Computed values

r²SCAN+rVV10 run on Si(100)-(2×1) with two Cl per dimer, one on each dimer atom, GeH4 adsorbed, simulation cell cross-section 1.18 nm² finished: minimum Ge(molecule)–Cl(surface) distance = 3.71 Å